Calculated properties

* Co₆BaAs₂ (No. 123), +2.4% biaxial strain in the (001) plane: SevenNet-0 (machine-learned potential) cell volume per atom 15.8 Å³/atom